Computed values

When Pt<sub>6</sub>Ga<sub>2</sub>B [Fm-3m, cubic] is calculated with r2SCAN, the Pt 5d electron count per atom (filled states) is 9.0, the Pt 5d-band center vs. E<sub>F</sub> (occupied states) is -4.18 eV, the Ga 4s electron count per atom (filled states) is 1.2, the Ga 4s-band center vs. E<sub>F</sub> (occupied states) is -7.81 eV, the Ga 4p electron count per atom (filled states) is 2.1 and the Ga 4p-band center vs. E<sub>F</sub> (occupied states) is -5.29 eV.

We ran r²SCAN+rVV10 on rhenium dioxide trifluoride [P2<sub>1</sub>/c, monoclinic] and found that its incompressibility is 20 GPa.

When Sr<sub>2</sub>N<sub>2</sub>Br [C2/c, monoclinic] is calculated with r2SCAN, the ΔH<sub>f</sub> is -1.3 eV/atom.

When MgCdMnTe<sub>3</sub> [P3m1, trigonal] is calculated with r²SCAN+rVV10, the atomic volume is 33 Å³/atom.